Formula	Space group	System	Theory	Remark	Result
amorphous HfO2 with 6.7 OH per nm², after replacing 1.7 OH per nm² by F	-	1.20 nm² cell	HSE06//r2SCAN+rVV10	one patch of a glass that a learned potential made	HOMO level of the slab relative to vacuum -6.85 eV; CBM of the slab vs. vacuum -1.47 eV
an isolated pair of neutral Ar and La atoms	-	lowest electronic state found, classical scattering by the repulsive part of the potential, by centre-of-mass energy	scalar-relativistic ωB97M-V	not checked against measurements	σm at 100 eV 4.96 Å²; σm at 300 eV 2.91 Å²; σm at 1000 eV 1.43 Å²; σm at 3000 eV 0.703 Å²
SiCl₂F(a) → SiCl₂(a) + F(a) on the Si-terminated (111) face of CoSi₂	-	-	RPBE//rev-vdW-DF2	not checked against measurements	ΔrE for separately adsorbed species 0.29 eV
the reaction RuH2(PF3)* → RuH2* + PF3* on Al-terminated RuAl(100)	-	-	harmonic transition-state theory on rev-vdW-DF2	this method missed its lab check on barriers; an adsorbate has partly split	log10 of the reverse rate coefficient in s⁻¹ per surface site at 300 °C, for unit coverages of the reacting species 0.1
gaseous SiHF3	-	name: trifluorosilane	ωB97M-V//ωB97X-D3(BJ)	the ion is at best metastable	adiabatic electron affinity Eea -0.74 eV
gas-phase dissociative ionization e⁻ + GeH3(iBu) → GeH3⁺ + iBu + 2 e⁻	-	-	CCSD(T)//ωB97X-D3(BJ)	not checked against measurements	thermochemical threshold at 0 K 11.22 eV
gaseous InCl(NC4H8)	-	name: chloro(pyrrolidino)indium	ωB97M-V//ωB97X-D3(BJ)	not checked against measurements	adiabatic IP (cation fragments into a weakly bound complex) 4.92 eV
H₃O⁺-promoted hydrolysis of the Si–N bond of the Si3N4 model cluster Si(OH)₃-NHSiH₃ in water	-	plus 3 explicit H2O, etchant conc. 1 M, proceeding associatively	ωB97M-V/SMD//B3LYP-D4	this method missed its lab check; ωB97M-V's Si-N barriers are far below those from measured etch rates	Gibbs free energy barrier at 25 °C (largest rise from the reactants or any preceding minimum) 42.5 kJ/mol; log10 k (Eyring, per bond, k in s⁻¹, 25 °C, 1 M etchant) 5.3; log_10 of the per-bond second-order Eyring rate constant (M⁻¹ s⁻¹) at 25 °C in the dilute limit 5.3
gaseous SiH2(SH)	-	name: dihydrido(sulfanyl)silicon	ωB97X-D3(BJ)	-	zero-point vibrational energy (ZPVE) 0.680 eV; lowest harmonic frequency 240 cm^-1; highest harmonic vibrational frequency 2755 cm^-1
the reaction Ru(C2H5)Cp(CO)2* → Ru(cyclo[CCHCHCHCH])(C2H5)(CO)2* + H* on Ru(0001)	-	-	harmonic transition-state theory on rev-vdW-DF2	this method missed its lab check on barriers; a ligand is bound by another atom than usual	log10 of the reverse rate coefficient in s⁻¹ per surface site at 300 °C, for unit coverages of the reacting species -3.2
free-standing rock-salt (Fm-3m) MgO(210) slab with 14 cation layers	-	clean surface	r2SCAN+rVV10	this method missed its lab check	percentage change from bulk in the separation of cation layers 7 and 8 (labelled from the surface inwards, mean of upper and lower faces) 0.1 %
CH₂CNCH(a) → CHCNCH(a) + H(a) on the Ir(111) facet	-	-	rev-vdW-DF2	-	dTS(C-H), breaking bond 1.41 Å; imaginary frequency of the transition state (magnitude, rigid slab) 628 cm^-1; q_Bader(ads) at the TS -0.33 e; ZPE correction to the forward barrier -0.11 eV
gaseous AlMe2(Me-amd)	-	name: (N,N'-dimethylacetamidinato)dimethylaluminium	ωB97X-D3(BJ)	-	aluminum–carbon distance (centre to ligand) 1.962 Å; aluminum–nitrogen distance (centre to ligand) 1.947 Å; bond angle ∠(C–Al–C) 120 deg; carbon–aluminum–nitrogen angle 114 deg; bond angle ∠(N–Al–N) 69 deg
Re(0001) with 1.0 Cl per nm² on its terrace	-	etch step *ReCl3 + *Cl → ReCl4(g) (the Re is an adatom, and takes Cl from the terrace), 1.05 nm² cell	rev-vdW-DF2//r2SCAN+rVV10	not checked against measurements; a higher saddle may lie on the way	kinetic barrier 0.68 eV; Ea,rev (from the adsorbed products) 0.16 eV
cyclo[C(CH₂CH₂)CHCHCHCH]* + O* → cyclo[C(CHCH₂)CHCHCHCH]* + OH* on Mo(110)	-	-	rev-vdW-DF2	-	dTS(C-H), breaking bond 1.62 Å; TS H···O distance (bond formation) 1.22 Å; imaginary frequency of the transition state (magnitude, rigid slab) 1304 cm^-1; q_Bader(ads) at the TS -2.29 e; ZPE correction to the forward barrier -0.20 eV
4H-SiC	P63mc	Fe on Si's site, 4H polytype, charge -1, spin 5/2, on the hexagonal site of Si, about C3v symmetry, nucleus: Fe with 4 C at 2.00 to 2.01 Å, part of the defect and with the most spin	hybrid DFT (HSE06)	transition-metal guests' couplings missed their lab check; the orbital term is left out, and may be large	smallest-magnitude eigenvalue of the iron-57 hyperfine A-tensor -10.6 MHz; ⁵⁷Fe hyperfine coupling constant A2 (principal values A1, A2, A3 in order of magnitude) -10.6 MHz; largest-magnitude principal value of the ⁵⁷Fe hyperfine tensor -10.6 MHz; core contribution to A_iso(⁵⁷Fe) -25.1 MHz
a-Ga₂O₃	-	O atom (bonded to 2 Ga; 3.16 Å from the defect) at an O vacancy (charge 0; the missing O was bonded to 4 Ga; nearest metals Ga at 1.4 Å, Ga at 2.0 Å, Ga at 2.1 Å, Ga at 2.2 Å and Ga at 3.4 Å)	HSE06 on r2SCAN geometries	such values missed their lab check; a learned potential made the glass	¹⁷O quadrupolar coupling constant C_Q 5.01 MHz
α-cristobalite SiO2(101) with 4.9 single silanols per nm²	-	etch step (*O)3Ti(OH) + HF(g) + H2O(g) → (*O)3TiF + H2O(g) + H2O(g) (HF replacing OH, with H2O as the proton's relay; Ti in place of the reacting Si atom), 1.63 nm² cell	HSE06-D3(BJ)//r2SCAN+rVV10	the saddle covers only a later part of the step	computed thin-slab energy gap at the reaction saddle point, taking surface states into account 6.03 eV
wurtzite AlN with Mg on 16.7% of the cation sites and Zr on 16.7% of the cation sites	-	stress-free, one quasi-random Al32Mg8Zr8N48 cell	r2SCAN+rVV10	this method missed its lab check	high-frequency dielectric constant perpendicular to the c axis 4.93; out-of-plane optical dielectric constant (parallel to c) 5.15
pseudomorphic Mo/Mg(0001)	-	-	DFT-PBEsol	the same calculation in r2SCAN+rVV10 missed its lab check on wetting	film growth energy per atom for ML 1 with unstrained bulk metal as the reference (negative sign = wetting) 2.79 eV; incremental formation energy per atom of layer 2 vs. unstrained bulk metal -0.78 eV; incremental formation energy per atom of layer 3 vs. unstrained bulk metal 1.06 eV; first-monolayer wetting energy per unit area relative to the bulk metal (negative = wetting) 5.12 J/m²; adsorption energy per atom of the first monolayer, free-atom reference (positive = exothermic) 4.33 eV; ΔE_bury per atom (first ML beneath one substrate layer) -1.05 eV
Ba-substituted perovskite SrHfO₃ (2 Ba on Sr sites per 8 formula units)	-	one quasirandom arrangement, vanishing stress tensor, sp. gr. P21/m	DFT-PBEsol	not checked against measurements	lowest optical phonon frequency ω(Γ) for the 40-atom cell with no LO-TO correction 63 cm^-1; highest Γ-point optical phonon frequency (40-atom cell, without LO-TO splitting) 814 cm^-1
gas-phase reaction SnCl3I → SnCl2I + Cl	-	-	a collision-limit estimate on ωB97M-V//PBE0-D3(BJ)	not checked against measurements	log₁₀ of the upper-bound high-pressure-limit rate coefficient in s⁻¹ at 200 °C -20.2; log₁₀ of the upper-bound high-pressure-limit rate coefficient in s⁻¹ at 300 °C -13.6; log₁₀ of the upper-bound high-pressure-limit rate coefficient in s⁻¹ at 400 °C -9.0
a-InGaZnO₄	-	O atom (bonded to 2 In and 2 Zn; 3.72 Å from the defect) at an O vacancy holding one H (charge -1; as H on metal; the missing O was bonded to 2 Ga and 2 Zn; nearest metals Zn at 2.0 Å, Ga at 2.0 Å, Zn at 2.0 Å, Ga at 2.4 Å and Zn at 3.3 Å)	LAK on r2SCAN geometries	such values missed their lab check; a learned potential made the glass; metals trap two of the electrons, and in HSE06 such forms are almost never as stable as charge +1	¹⁷O quadrupolar coupling constant C_Q -1.78 MHz
bare Cu(111)	-	reaction [C4H9S]* + Hf(NMe2)4 → NMe2* + [C4H9S]Hf(NMe2)3* (Hf(NMe2)4 = tetrakis(dimethylamido)hafnium) at a full inhibitor layer of diethyl sulfide (bound by Et2S → C4H9S* + ½ H2; 2.7 per nm²), 1.48 nm² cell	r2SCAN+rVV10	-	qB(reacting Cu, TS) from Bader charge analysis 0.19 e; qB(reacting S, TS) from Bader charge analysis -0.24 e; qB(reacting Hf, TS) from Bader charge analysis 2.35 e; qB(reacting N, TS) from Bader charge analysis -1.12 e